DFT results

rev-vdW-DF2 run on reaction Al(CH3)2(Cp)* → Al(CH3)2* + (Cp)* on Al-terminated D023-ZrAl3(110) (remark: this method puts whole depositions too far uphill) finished: ΔE_rxn (species adsorbed separately) = -0.19 eV
HSE06-D3(BJ)//r2SCAN+rVV10 with a ωB97M-V cluster correction run on α-cristobalite SiO₂(101) surface with 4.9 single silanol groups/nm², reaction O-GaMe2* + glycol → O-GaMe(OCH2CH2OH)* + CH4 (co-reactant's ligand exchange; following O-H* + GaMe3 → O-GaMe2* + CH4; the grafted Ga is bonded to one O and one OH of the surface), 1.63 nm² cell (remark: not checked against measurements) finished: energy of the separated products relative to the separated reactants = -0.75 eV, reaction energy from isolated reactants to adsorbed products (before desorption) = -1.01 eV, E_des of the gas-phase product = 0.25 eV
rev-vdW-DF2 run on reaction SiH₃CH₃* → SiH₂CH₃* + H* on Si-terminated Mo₃Si(110) precovered with 7.4 CH₃ per nm², 1.35 nm² cell (remark: not checked against measurements; the layer rearranges into a higher form than its reference, and a lower one may exist; the layer rearranges into a lower form than its reference; the layer has a lower arrangement that the search missed) finished: ΔE_rxn (species adsorbed separately) = -0.40 eV
r2SCAN+rVV10//rev-vdW-DF2 run on SiH₄(ads) → SiH₃(ads) + H(ads) on C54-TiSi₂(131) (Si/Ti termination, a < b < c) (remark: not checked against measurements) finished: ΔE_rxn (species adsorbed separately) = -0.65 eV
optB88-vdW//rev-vdW-DF2 run on cleavage of adsorbed SiH₃Cl to adsorbed SiH₂Cl plus adsorbed H on Ni/Si-terminated NiSi(111) precovered to 1.9 dmap per nm², 1.54 nm² cell, dmap: 1-dimethylamino-2-propoxide (remark: not checked against measurements; the layer rearranges into a lower form than its reference; the layer has a lower arrangement that the search missed) finished: ΔE_rxn (species adsorbed separately) = -0.94 eV
HSE06-D3(BJ)//r2SCAN+rVV10 run on bare monoclinic HfO2(-111), reaction SiCl3* → SiCl2* + Cl* (further dissociation; following Si2Cl6 → SiCl3* + SiCl3*; the grafted Si is bonded to one O of the surface; SiCl3 = trichlorosilyl), 1.31 nm² cell (remark: not checked against measurements) finished: net energy change on reaction, ΔE = -0.04 eV, reaction energy for forming the product at the most favourable site found = -0.35 eV
optB88-vdW//rev-vdW-DF2 run on bond scission of adsorbed OCHCHCO that gives OCCHCO* and H* on rhodium (100) (remark: not checked against measurements) finished: ΔE_rxn (species adsorbed separately) = 0.21 eV
rev-vdW-DF2 run on adsorbed AlH₂Cl → adsorbed AlH₂ + adsorbed Cl on θ-CuAl₂(101) with Al/Cu termination (remark: this method puts whole depositions too far uphill) finished: ΔE_rxn (species adsorbed separately) = 0.09 eV
rev-vdW-DF2//r2SCAN+rVV10 run on ScF3(100) at its fivefold site, ligand transfer F* + BCl3 → Cl* + BFCl2, which hands Cl to a top Sc atom (originally bonded to 5 F; already with 1 Cl in place of as many F), 1.62 nm² cell (remark: not checked against measurements; other bonds change too; the product has a lower form) finished: net reaction energy including product desorption, relative to the separated reactants = 0.17 eV, desorption energy of the volatile product = 0.46 eV
r2SCAN+rVV10//rev-vdW-DF2 run on reaction Al(CH3CH(CH2)CH3)3Cl* + NiCl* → Al(CH3CH(CH2)CH3)2Cl* + Ni(CH3CH(CH2)CH3)Cl* on Al-terminated NiAl(100) (remark: this method puts whole depositions too far uphill) finished: ΔE_rxn (species adsorbed separately) = -0.96 eV
RPBE//rev-vdW-DF2 run on conversion of adsorbed Ir(cod) into adsorbed Ir(cyclo[CCH₂CH₂CHCHCH₂CH₂CH]) and adsorbed H on Ir(100), cod: 1,5-cyclooctadiene (remark: this method puts whole depositions too far uphill) finished: ΔE_rxn (species adsorbed separately) = 0.33 eV
optB88-vdW//rev-vdW-DF2 run on the reaction SiH3Cl* → SiH2Cl* + H* on Co/Si-terminated CoSi(100) precovered with 1.3 iPr-amd per nm², 1.56 nm² cell, iPr-amd: N,N'-diisopropylacetamidinate (remark: not checked against measurements; it may split as it lands) finished: ΔE_rxn (species adsorbed separately) = -0.14 eV
optB88-vdW//rev-vdW-DF2 run on the reaction CCHCHC* → CHCHC* + C* on Al-terminated Ni2Al3(10-11) (remark: not checked against measurements) finished: ΔE_rxn (species adsorbed separately) = -0.52 eV
HSE06-D3(BJ)//r2SCAN+rVV10 with a ωB97M-V cluster correction run on Ge(111), with one H on each top Ge atom, etch step (*Ge)Ge(OH)3 + H2O(g) + NH3(g) → *GeH + Ge(OH)4(g) + NH3(g) (H2O breaking the last Ge-Ge back bond, with NH3 as the proton's relay; once the site has reacted with 2 H2O), 1.25 nm² cell (remark: not checked against measurements; may include the relief of strain in an etched pit) finished: energy of the separated products relative to the separated reactants = -0.07 eV, reaction energy from separated reactants to adsorbed products = -0.78 eV, E(both gaseous products desorbed) − E(both adsorbed) = 0.71 eV
optB88-vdW//rev-vdW-DF2 run on dissociation of adsorbed HCHO into adsorbed HCO and H on O-precovered Ru(0001) (11.8 O atoms per nm²), 1.02 nm² cell (remark: not checked against measurements) finished: ΔE_rxn (species adsorbed separately) = 0.04 eV
optB88-vdW//rev-vdW-DF2 run on bond-breaking step that turns adsorbed SiF₃ into adsorbed SiF₂ plus fluorine adatom on Si/Ti-terminated Ti₅Si₃(0001) (remark: not checked against measurements; the program warned about an electronic state) finished: ΔE_rxn (species adsorbed separately) = -0.89 eV